{"compound": "W(100) slab with a single Si-for-W substitution at 4.6 Å depth", "method": "rev-vdW-DF2", "height of Si above the clean surface's top atoms [Å]": -4.65, "displacement of Si from the lattice site [Å]": 0.01, "distance from Si to the nearest W [Å]": 2.72, "Bader charge of Si [e]": -0.29, "largest displacement of a host atom [Å]": 0.06}
{"compound": "atomic Si on the Rh(111) surface", "system": "1.8 Si atoms/nm², most stable site", "method": "rev-vdW-DF2", "height of Si above the clean surface's top atoms [Å]": 1.69, "distance from Si to the nearest Rh [Å]": 2.32, "Bader charge of Si [e]": 0.80}
{"compound": "Si_Ni defect 0.2 Å beneath the Al/Ni-terminated (110) surface of NiAl", "method": "rev-vdW-DF2", "height of Si above the clean surface's top atoms [Å]": 0.24, "displacement of Si from the lattice site [Å]": 0.44, "distance from Si to the nearest Al [Å]": 2.59, "distance from Si to the nearest Ni [Å]": 2.75, "Bader charge of Si [e]": -1.26, "largest displacement of a host atom [Å]": 0.15}
{"compound": "Si in place of one Mo atom 4.6 Å below the Si-terminated hexagonal MoSi2(10-11) surface", "method": "rev-vdW-DF2", "height of Si above the clean surface's top atoms [Å]": -4.20, "displacement of Si from the lattice site [Å]": 0.66, "distance from Si to the nearest Si [Å]": 2.42, "distance from Si to the nearest Mo [Å]": 2.69, "Bader charge of Si [e]": -0.04, "largest displacement of a host atom [Å]": 0.33}
{"compound": "Si in place of one Ti atom 4.2 Å below the Si-terminated C49-TiSi2(021) surface", "system": "axes a < c < b", "method": "rev-vdW-DF2", "remark": "the real surface would probably be partly covered by its own adatoms", "height of Si above the clean surface's top atoms [Å]": -3.80, "displacement of Si from the lattice site [Å]": 0.55, "distance from Si to the nearest Si [Å]": 2.39, "Bader charge of Si [e]": 0.09, "largest displacement of a host atom [Å]": 0.18}